Calculated properties

monoclinic AlBaInSi (space group Cm, no. 8) by DFT-r2SCAN -> energy of formation -0.4 eV per atom
tetragonal Cu2GaS4Sc (space group I-4, no. 82) by DFT-r2SCAN -> energy of formation -1.0 eV per atom
orthorhombic NiS5Si2 (space group Pnma, no. 62), no spin by r2SCAN+rVV10 -> energy of formation -0.6 eV per atom
orthorhombic Cu4NiP2 (space group Cmcm, no. 63) by r2SCAN+rVV10 -> energy of formation -0.2 eV per atom
triclinic BiGeO7Ru (space group P1, no. 1) by r2SCAN+rVV10 -> energy of formation -1.3 eV per atom
tetragonal CuMn3 (space group P4/nmm, no. 129) by DFT-r2SCAN -> energy of formation -0.1 eV per atom
trigonal AlFeTi (space group P-3m1, no. 164) by DFT-r2SCAN -> energy of formation -0.4 eV per atom
NiAs-type NiBi (space group P63/mmc) by r2SCAN+rVV10 -> energy of formation 0.0 eV per atom [experiment: formation enthalpy -1.85 kcal/mol (298 K)]
Zn2TiMoN4 (space group P63mc) by DFT-r2SCAN -> energy of formation -0.7 eV per atom
trigonal B6Ta (space group P3m1, no. 156), no spin by DFT-r2SCAN -> energy of formation -0.2 eV per atom
ScTiCN (space group R3m) by DFT-r2SCAN -> energy of formation -1.4 eV per atom
hexagonal CaFeSi (space group P-6m2, no. 187) by DFT-r2SCAN -> energy of formation -0.2 eV per atom